Simulation summary

surface reaction CC(O)CHC(CF2)O* → CCCHC(CF2)O* + O* over θ-CuAl2(101) (Al/Cu termination)
functional: harmonic transition-state theory on RPBE//rev-vdW-DF2
log10 k_fwd (s⁻¹) at 200 °C: 6.7
log10 k_fwd (s⁻¹) at 300 °C: 8.0
log10 k_fwd (s⁻¹) at 400 °C: 8.9
lg(k_rev/s⁻¹) at 300 °C, site-normalised, unit coverages: -1.1

carbon on oxygen's site with extra hydrogen near the interface of amorphous SiO2 on amorphous InGaZnO4, model 2, distance from interface 1 into the amorphous InGaZnO4: 3.7 Å
functional: HSE06
remark: one site in one model; a metastable level; the glass itself may hold the carrier; includes a wider rearrangement of the stack; this method missed its lab check
E(+2/+1) − E_V, with E_V of amorphous InGaZnO4: 2.07 eV
E(0/-1) − E_V, with E_V of amorphous InGaZnO4: 1.74 eV

amorphous phase of In-Ga-Zn-O with 1:2:1 cation stoichiometry, Zn atom (bonded to 4 O; 2.75 Å from the defect) at an O vacancy holding one H (charge +1; as H on metal; the missing O was bonded to 1 In and 2 Ga; nearest metals Ga at 1.8 Å, In at 2.3 Å, Zn at 2.8 Å, Zn at 2.8 Å and Zn at 3.1 Å)
functional: r²SCAN
remark: not checked against measurements; a learned potential made the glass; without the cell's charged background, about 0.2 eV higher per unit of positive charge; with the core hole its sign may differ
ΔE_B(Zn 1s, initial state) with respect to the pristine-film Zn average: -0.38 eV
initial-state Zn 1s core-level binding energy shift relative to the same atom in the defect-free structure: 0.08 eV

single chromium adatom at the B-type step edge, with its triangular microfacet, on gold (111)
functional: transition-state theory on r2SCAN+rVV10
remark: this method missed its lab check on barriers
hopping rate per path along the step edge, at its foot, at 25 °C: 1.4e+07 s⁻¹
hopping rate per path along the step edge, at its foot, at 100 °C: 1.6e+08 s⁻¹
hopping rate per path along the step edge, at its foot, at 250 °C: 2.5e+09 s⁻¹
hopping rate per path along the step edge, at its foot, at 400 °C: 1.1e+10 s⁻¹

Ni3Al (space group Pm-3m), He trapped at a vacancy of Ni, He next to 4 Al and 8 Ni
functional: r²SCAN
remark: run without spin, though r2SCAN would give the crystal moments; rough, from a coarse k-mesh
relaxation volume: 2.0 Å3

cubic yttrium oxide (space group #206), zirconium dopant on an yttrium site, charge 0, spin 1/2, on the Y site with 6 O at a mean 2.28 Å, about C3 symmetry, nucleus: Y with 6 O at 2.25 to 2.33 Å, 3.52 Å from the atom with the most spin, mean of 3 alike
functional: HSE06
remark: hardly checked against measurements for such a metal; the isotropic part lacks core polarization
⁸⁹Y Fermi contact coupling a_iso: -4.15 MHz
A_dip(⁸⁹Y) (A∥ = A_iso + 2A_dip): 0.11 MHz

silylation channel of the gas-phase Nb(CH3O)5 + Si2H6 reaction leading to Nb(CH3O)4(SiH3) + SiH3OCH3
functional: ωB97M-V//ωB97X-D3(BJ)
remark: not checked against measurements
Δ_rG(100 °C, 1 bar): 15.4 kJ/mol
Δ_rG(200 °C, 1 bar): 14.3 kJ/mol
Δ_rG(300 °C, 1 bar): 13.4 kJ/mol
Δ_rG(400 °C, 1 bar): 12.5 kJ/mol

bare W(110) slab, surface W atom (bonded to 10 W, and to C of the adsorbate; level with the adsorbate-free surface's top heavy atom) beside reacted COS (split into CO (on W) and S (on W)), adsorption density 0.88 nm⁻²
functional: RPBE ΔSCF on r2SCAN+rVV10 geometries
remark: its lab check passed, but had no case like this; other products may be lower
W 4f7/2 core-level binding energy relative to E_F (calibrated against one experimental peak): 31.20 eV
W 4f7/2 relative binding energy (substrate line set to zero): -0.19 eV

α-AlF3(11-20), ligand transfer F* + SiCl2(CH3)2 → Cl* + SiFCl(CH3)2, which hands Cl to a top Al atom (originally bonded to 5 F), 1.39 nm² cell
functional: r2SCAN+rVV10
zero-point energy contribution to the activation energy from the adsorbed state: 0.00 eV
ZPE correction to E_TS (referenced to separated reactants): 0.04 eV
ZPE correction to the adsorption energy before reaction: 0.03 eV
ΔZPE of reaction (separated reactants → separated products): 0.00 eV

near-interface H interstitial in the o-HfO2(100)/a-SiO2 stack, host a-SiO2, depth from interface 1: 1.9 Å, bonded neighbors: 1 O at q = +1, 1 Si at q = -1
functional: HSE06
remark: one site in one model
net magnetic moment (spin only) in charge state +1: 0.00 μB
shortest bond distance from the H atom, to a neighbouring O, charge state +1: 0.964 Å
atomic charge of H in the intrinsic atomic orbital basis, charge state +1: 0.42 e

V_O near the Al2O3/GaSb(001) interface (Ga-terminated GaSb), 0.2 Å into the amorphous Al2O3 from interface 1, the upper cation-terminated (001) face of GaSb against Al2O3, total charge +1, reaction: H in the O vacancy → the vacancy + H on a nearby anion
functional: r2SCAN + transition-state theory with a kT/h prefactor
remark: one path at one site in one model; the products have a lower arrangement; not checked against measurements
log10 of the ZPE-corrected reverse rate constant in s⁻¹ at 125 °C: 7.5
log10 of the ZPE-corrected reverse rate constant in s⁻¹ at 400 °C: 9.9

cubic scandium oxide, iron dopant on a scandium site, Wyckoff 8a site, 6-fold coordinated by O, mean neighbour distance 2.12 Å
functional: r2SCAN with HSE06 band edges
remark: not converged with the cell's size; less sure for a partly filled d or f shell; a charge may not be stable; the host's gap may be too narrow; this method missed its lab check
(2−/1−) defect level above the top of the valence band: 5.59 eV
(2−/1−) defect level below the bottom of the conduction band: 0.10 eV

am-Ga2O3, Ga atom (with a share of the trapped electrons; neighbours O at 1.91, 1.91 and 1.92 Å; nearest metal Ga at 2.53 Å; 1.49 Å from the defect) at an O vacancy with one H 3.0 Å away (charge -1; as H on metal; the missing O was bonded to 3 Ga; the metals nearest to the vacant site are Ga at 1.5 Å, Ga at 1.8 Å, Ga at 2.3 Å, Ga at 3.2 Å and Ga at 3.5 Å)
functional: LAK on r2SCAN geometries
remark: such values missed their lab check; a learned potential made the glass; metals trap two of the electrons
⁷¹Ga quadrupole coupling constant (C_Q): -25.7 MHz
quadrupolar asymmetry parameter η_Q: 0.19

amorphous In-Ga-Zn oxide (In:Ga:Zn = 2:1:3), 13 O atoms (those within 4 Å of the defect) at an O vacancy (charge 0; the missing O was bonded to 1 In and 3 Zn; nearest metals In at 1.4 Å, Zn at 1.9 Å, Zn at 2.0 Å, Zn at 2.2 Å and Zn at 3.2 Å)
functional: r²SCAN
remark: not checked against measurements; a learned potential made the glass
initial-state contribution to the mean oxygen 1s binding-energy shift from the same atoms in the absence of the defect: 0.00 eV

amorphous indium zinc oxide with an atomic In:Zn ratio of 1:3, O atom (of a hydroxyl; neighbours Zn at 2.03 Å (which has 5 O), Zn at 2.19 Å (3 O), Zn at 2.19 Å (5 O); H at 0.977 Å; 0.98 Å from the defect) at interstitial H (charge -1; as a hydroxyl; nearest metals Zn at 2.5 Å, Zn at 2.6 Å, Zn at 2.7 Å, Zn at 2.7 Å and Zn at 2.8 Å)
functional: r2SCAN ΔSCF
remark: a learned potential made the glass; it may ionize in a larger cell; metals trap two of the electrons, and in HSE06 such forms are almost never as stable as charge +1; includes a lasting rearrangement of the glass; without the cell's charged background, about 0.2 eV higher per unit of positive charge
O 1s BE shift vs. mean O BE of the defect-free film: 1.01 eV

IrAl (space group Pm-3m), Ge migration by the vacancy mechanism, on Al's site, paired with a vacancy of Al
functional: r²SCAN
remark: this method missed its lab check; the ideal crystal is unstable in this method; an upper bound
activation energy of diffusion at a fixed vacancy concentration: 2.11 eV

wet-etch step in which H3PO4 in water breaks the Nb-O bond of the Nb2O5 cluster model NbO(OH)2-ONbO(OH)2, 3 extra explicit H2O, [etchant] = 1 M, incoming ligand coordinates to the metal first
functional: ωB97M-V/SMD//B3LYP-D4
remark: this method missed its lab check; the change with temperature is unreliable; the metal has fewer neighbors than in many solids, so may react far more easily than its film; the metal may hold too few waters; ωB97M-V's barriers on metals are below measured ones; forms with a further bridge, which can be much lower, were left out
per-bond log10 TST rate (rate in s⁻¹) for 1 M etchant at T = 160 °C: 7.9

hydroxylated wurtzite ZnO(0001), with 5.6 bridging OH per nm², etch step *Zn + *OH + HI(g) → *Zn-I + H2O(g) (HI turning OH into H2O), 1.08 nm² cell
functional: RPBE//r2SCAN+rVV10
remark: not checked against measurements; a better way to the gas may need less; the polar slab has an unscreened field
desorption energy of the gas-phase product: 0.59 eV

TiN(100), initially bare, with N swapped for 2 O at 11.2 nm⁻², recoil ejection of O from the surface, O atom 0.08 Å below the topmost atom, with 2 O-Ti bonds to the surface, recoil along the outward surface normal, 0.71 nm² cell, 0 K
functional: r²SCAN
remark: not checked against measurements
unrelaxed removal energy of neutral O (all atoms fixed): 9.18 eV

CuAu (space group #123), (100) surface, L1₀, relaxed 1×1 slab of 16.1 Å, cleavage across a 2.01 Å interlayer gap, mixed Cu–Au outer layer on each side, Cu lying 1.99 Å under the top atom
functional: r²SCAN
outward displacement from the ideal bulk position: 0.02 Å
in-plane displacement from the bulk position: 0.00 Å
net Bader charge: 0.37 e
d_min(Cu-Au): 2.677 Å

amorphous indium gallium oxide with an atomic In:Ga ratio of 2:1, O atom (bonded to 2 In and 1 Ga; 3.17 Å from the defect) at interstitial H (charge +1; as a hydroxyl; nearest metals In at 2.6 Å, In at 2.6 Å, In at 2.8 Å, Ga at 2.8 Å and Ga at 3.0 Å)
functional: HSE06 on r2SCAN geometries
remark: such values missed their lab check; a learned potential made the glass
NQCC C_Q for ¹⁷O: 5.68 MHz

amorphous Ga-Zn oxide (Ga:Zn = 1:1), O atom (bonded to 4 Zn; 3.94 Å from the defect) at an O vacancy holding two H (charge 0; as two H on metals; the missing O was bonded to 2 Ga and 1 Zn; nearest metals Ga at 1.8 Å, Ga at 2.1 Å, Zn at 2.1 Å, Ga at 3.5 Å and Zn at 3.7 Å)
functional: LAK on r2SCAN geometries
remark: such values missed their lab check; a learned potential made the glass
NQCC C_Q for ¹⁷O: 2.03 MHz

amorphous gallium zinc oxide with an atomic Ga:Zn ratio of 5:1, Zn atom (bonded to 4 O at 1.93 to 2.03 Å), quenched, defect-free, sample ID 7
functional: r2SCAN with semicore states
remark: such values missed their lab check; a learned potential made the glass
zinc-67 quadrupolar coupling C_Q: 13.2 MHz

shorted MIM capacitor with a wurtzite Al0.67Sc0.33N(0001) dielectric and Mo(110) electrodes, 8 cation planes thick, ordered alloy with zigzag chains of the rarer cation, bcc Mo strained to fit the film, abrupt single-domain model, with 1 N removed and 1 O added for each outermost cation at its top interface, polarized toward the top interface, at the interface that the polarization points away from
functional: r2SCAN+rVV10
remark: not checked against measurements
areal number density of film Sc to electrode Mo contacts: 15.7 per nm²
shortest Sc(film)–Mo(electrode) distance: 2.74 Å
⟨d⟩ of Sc(film)–Mo(electrode) contacts: 3.28 Å

OH/NH-terminated β-Si3N4(0001) with 6.0 OH nm⁻² and 6.0 NH nm⁻², N atom (in C12H33N4Zr; bonded to 2 C and Zr; one of 3 alike) of reacted Zr(NEtMe)4 (turned into C12H33N4Zr (with H from the slab, on O)), adsorption density 0.67 nm⁻²
functional: r2SCAN+rVV10
remark: the surface is metastable, as it has a lower form; other products may be lower
distance from N to its nearest bonded C neighbour: 1.44 Å
N-C bond length (max): 1.45 Å
d(N–Zr): 2.04 Å
vertical distance above the highest heavy atom of the adsorbate-free surface: 2.5 Å

wurtzite beryllium oxide (space group #186), tantalum interstitial defect
functional: DD-RSH-CAM
remark: a lower state may be missing; not converged with the cell's size; spin-orbit coupling matters here, and is left out; less sure for a partly filled d or f shell; the host's gap may be too wide; this method missed its lab check
(2−/1−) defect level above the top of the valence band: 9.12 eV
(2−/1−) defect level below the bottom of the conduction band: 2.55 eV
(3−/2−) defect level above the top of the valence band: 9.91 eV
(3−/2−) defect level below the bottom of the conduction band: 1.75 eV
(5−/3−) defect level above the top of the valence band: 10.61 eV
(5−/3−) defect level below the bottom of the conduction band: 1.05 eV

germanium at the coincidence-lattice interface of molybdenum (110) with the titanium-terminated (111) face of TiN, solute on the most open Mo site, one per 0.98 nm², 14:13 cell match, 0.8° rotation, TiN strain 0.2% and -2.7%
functional: r²SCAN
remark: not checked against measurements; an idealized interface, with no sites tried inside the TiN
energy change on moving the solute from a substitutional site in bulk Mo to the segregation site: -0.51 eV

wet-etch step in which HF, together with H3PO4, breaks the Si-O bond of Si(OH)2F-OH in water, associative route in 1 M pre-associated etchant with 3 extra explicit solvent waters
functional: PBE0-D3(BJ)/SMD//B3LYP-D4
remark: this method missed its lab check
G_rel of the reactant complex (RC) at 25 °C, with the infinitely separated reactants set to zero: 16.9 kJ/mol
activation free energy ΔG‡ from the isolated reactants to TS1 at 25 °C (H transfer with formation of the Si-F bond): 41.2 kJ/mol
free energy of intermediate 1 (adduct) at 25 °C with respect to the separated reactants: 11.2 kJ/mol
Gibbs energy ΔG of the 2nd intermediate (addition complex) relative to the infinitely separated reactants at 25 °C: 25.0 kJ/mol
relative Gibbs energy of intermediate 3 (adduct, 25 °C, separated reactants = 0): 15.7 kJ/mol
Gibbs free energy of TS3 (Si-O bond cleavage) relative to the separated reactants at 25 °C: 27.8 kJ/mol

single Al adatom at an A step (with a square microfacet) of Ir(111)
functional: transition-state theory on PBEsol with r2SCAN+rVV10's prefactor
remark: the same calculation in r2SCAN+rVV10 missed its lab check on barriers
hop frequency per pathway for crossing the descending step at 25 °C: 1.1e+09 s⁻¹
hop frequency per pathway for crossing the descending step at 100 °C: 5.9e+09 s⁻¹
hop frequency per pathway for crossing the descending step at 250 °C: 4e+10 s⁻¹
hop frequency per pathway for crossing the descending step at 400 °C: 1.1e+11 s⁻¹

amorphous phase of In-Ga-Zn-O with 2:1:1 cation stoichiometry, Ga atom (bonded to 4 O at 1.85 to 1.92 Å), quenched, defect-free, sample ID 8
functional: r2SCAN with semicore states
remark: such values missed their lab check; a learned potential made the glass
⁷¹Ga quadrupole coupling constant (C_Q): -17.6 MHz

bixbyite indium oxide (space group #206), complex of a zinc dopant on an indium site and a titanium dopant on an indium site, charge +1, spin 1/2, on the In site with 6 O at a mean 2.19 Å and the In site with 6 O at a mean 2.19 Å, about C1 symmetry, nucleus: In with 6 O at 2.15 to 2.26 Å, 2.26 Å from the atom with the most spin
functional: PBEsol on HSE06 geometries
remark: a lower, rearranged state exists; the isotropic part lacks core polarization
A_iso(¹¹⁵In): -62.3 MHz
axial hyperfine parameter b for indium-115 (with A∥ = a + 2b): -1.54 MHz

second transition state in the aqueous cleavage of the Si-O bond of Si(CH3)2(OH)-OH (a cluster model of a low-k organosilicate) by acid hydrolysis with H3O⁺, 3 further explicit waters, etchant at 1 mol/L, associative path; at this point: Si-O breaks and H transfer
functional: ωB97M-V/SMD//B3LYP-D4
bond order (Wiberg) of the Si–O linkage to the departing fragment: 0.18
intrinsic atomic orbital partial charge on the central silicon atom: 1.69 e
net atomic charge of the leaving O from IAO population analysis: -0.75 e